Computed values

optB88-vdW//rev-vdW-DF2 run on PF3 adsorbed on Si-terminated IrSi(011) (axes b < a < c) precovered with 16.5 Si per nm², 1.57 nm² cell (remark: the same calculation in rev-vdW-DF2 missed its lab check on clean surfaces; it binds differently on the clean surface) finished: change in adsorption energy from the clean surface (positive if weaker) = 0.88 eV
DFT-HSE06 run on monoclinic O2Zr, pair made of F at the O position and Ga at the Zr position (FO–GaZr), charge +1, spin 1/2, on the O site with 3 Zr at a mean 2.09 Å, about C1 symmetry, nucleus: O with 3 Zr at 2.04 to 2.19 Å, 2.8 Å from the atom with the most spin (remark: a lower, rearranged state exists) finished: principal ¹⁷O hyperfine value (smallest in size) = -0.71 MHz, principal ¹⁷O hyperfine value (middle in size) = -1.01 MHz, principal ¹⁷O hyperfine value (largest in size) = -17.9 MHz, core-polarization part of the isotropic ¹⁷O hyperfine coupling = 4.66 MHz